Formula & Symmetry & Case & Method & Remark & Result \\
\hline
L12 TiCo$_3$ & - & uniaxially strained by -1.5% along [111] & r2SCAN meta-GGA & doubtful & density of states N(E) averaged over approximately E$_F$ ± 0.2 eV 0.831 states/eV per atom; mean Fermi velocity ⟨v$_F$⟩ 2.819 10⁵ m/s; spin polarization P close to the Fermi level -92.01 %; highest spin moment of any atom 1.269 μB; ΔE vs. the undeformed cell 3.015 meV atom⁻¹; σ (uniaxial, tension positive) -5.244 GPa \\
Si$_2$C$_3$ & R3m, no. 160 & - & GFN1-xTB (tight binding) & doubtful: it relaxed to a cell whose proportions differ from the given one's by over 8% & density of states N(E) averaged over approximately E$_F$ ± 0.2 eV 0.113 states/eV per atom \\
Lu$_3$S$_4$ & C2/m, no. 12 & - & MGGAC & - & density of states N(E) averaged over approximately E$_F$ ± 0.2 eV 0.231 states/eV per atom \\
TaSiP & P4/nmm, no. 129 & - & HSE12s & - & density of states N(E) averaged over approximately E$_F$ ± 0.2 eV 0.168 states/eV per atom \\
CdSc2Zr & P4/mmm & +0.75% biaxial strain in the (001) plane & WC & - & density of states N(E) averaged over approximately E$_F$ ± 0.2 eV 1.060 states/eV per atom; mean Fermi velocity ⟨v$_F$⟩ 2.306 10⁵ m/s \\
Ca$_2$Ir$_3$As$_4$ & P4mm, no. 99 & uniaxially strained by +1.5% along [001] & r2SCAN meta-GGA & doubtful & density of states N(E) averaged over approximately E$_F$ ± 0.2 eV 0.371 states/eV per atom \\
CsHgZnSe2 & Cmme & - & AM05 & - & density of states N(E) averaged over approximately E$_F$ ± 0.2 eV 0.651 states/eV per atom \\
In3PAs2 & P4/mmm & on the lattice of In3PSb2 & DFT-LDA & - & density of states N(E) averaged over approximately E$_F$ ± 0.2 eV 0.683 states/eV per atom \\
Ba2IrO4 & I4/mmm & - & DFT-LDA & - & density of states N(E) averaged over approximately E$_F$ ± 0.2 eV 0.497 states/eV per atom \\
BaSrCo$_2$O$_6$ & P4/mmm, no. 123 & starting from the P4/m structure & r2SCAN meta-GGA & - & density of states N(E) averaged over approximately E$_F$ ± 0.2 eV 0.606 states/eV per atom; spin polarization P close to the Fermi level -63.66 %; highest spin moment of any atom 2.312 μB; E − E(P4/mmm) 0.00 meV atom⁻¹ \\
IrCo$_8$ & I4/mmm, no. 139 & - & r2SCAN-L & - & density of states N(E) averaged over approximately E$_F$ ± 0.2 eV 1.108 states/eV per atom; spin polarization P close to the Fermi level -61.23 %; highest spin moment of any atom 1.725 μB \\
Nb$_4$SiC$_5$ & R3m, no. 160 & at the lattice parameters of Ge$_4$SiC$_5$ & MS1 & - & density of states N(E) averaged over approximately E$_F$ ± 0.2 eV 0.560 states/eV per atom \\